Simulation summary

Within detailed balance with unit sticking on optB88-vdW//rev-vdW-DF2, Al(N(CH3)2)(CH3)2 adsorbed on Mo(110) (remark: the same calculation in rev-vdW-DF2 missed its lab check on binding energies; some starts fell apart, so it may be short-lived) is found to have a log10 of the desorption rate constant in s⁻¹ at 200 °C of -6.4, a log10 of the desorption rate constant in s⁻¹ at 300 °C of -2.0 and a log10 of the desorption rate constant in s⁻¹ at 400 °C of 1.1. Within detailed balance with unit sticking on RPBE//rev-vdW-DF2, dmbd adsorbed on Ru(10-11) (dmbd: 2,3-dimethylbutadiene) (remark: the same calculation in rev-vdW-DF2 missed its lab check on binding energies) is found to have a log10 of the desorption rate constant in s⁻¹ at 200 °C of 7.4, a log10 of the desorption rate constant in s⁻¹ at 300 °C of 9.3 and a log10 of the desorption rate constant in s⁻¹ at 400 °C of 10.7. MoOBr2 adsorbed on Si-terminated tetragonal MoSi2(112) was studied in detailed balance with unit sticking on rev-vdW-DF2 (remark: this method missed its lab check on binding energies; some starts fell apart, so it may be short-lived), where its log10 of the desorption rate constant in s⁻¹ at 200 °C equals -25.7, its log10 of the desorption rate constant in s⁻¹ at 300 °C equals -17.9 and its log10 of the desorption rate constant in s⁻¹ at 400 °C equals -12.5.